ScB (space group R$\bar{3}$m) / r²SCAN+rVV10 / formation energy -0.66 eV atom⁻¹